DFT results

Ca2Pb2TeS3 (I4/mmm) | GGA-PBEsol | me* 0.15 mₑ
TiHf3S4Se4 (Cm) | MVS | me* 0.74 mₑ
V2OF4 (C2/c) | GGA-PBEsol (remark: doubtful) | me* 4.45 mₑ
CrAgO3F (C2/m) | DFT-LDA | me* 3.02 mₑ
Pb2CaBr6 (C2/m), free-standing 2D crystal, 2L | DFT-LDA | me* 0.46 mₑ
Na2TeI6 (R-3) | TASK (remark: doubtful) | me* 1.95 mₑ
W3Mo2S10 (Cm) | r2SCAN+D3(BJ) (remark: doubtful) | me* 0.68 mₑ
Al2GaIn2As5 (Imm2) | DFT-LDA | me* 0.04 mₑ
Al2In3P3Sb2 (Imm2) | r²SCAN | me* 0.11 mₑ
In8Te2Se3S3 (Cm) | r2SCAN+D3(BJ)-ATM | me* 0.14 mₑ
B4PAs2Sb (R3m) | HSE | me* 0.29 mₑ
Sb2SSe2 (R-3m) | TASK | me* 0.19 mₑ
Pt4Rb2SeS5 (Cm) | r²SCAN | me* 0.47 mₑ
MnC2O6 (R-3), free-standing 2D crystal, 4L | rVV10 | me* 1.16 mₑ
Pd2CaBa3O6 (C2) | revTPSS | me* 0.72 mₑ
Rb2BaCd2Se2S2 (Cm) | GGA-PBEsol | me* 0.25 mₑ